Computed values

Formula; Symmetry; Case; Functional; Remark; Result
Ag1 Cl6 Na1 Pb1 Sn1; R3; -; r²SCAN; doubtful: two programs disagree under PBEsol; birefringence (extraordinary less ordinary index) -0.032
Al2 Mo1 Ni1; Fm3̄m; +1% biaxial strain in the (001) plane; HSE03; -; volume 13.5 Å³/atom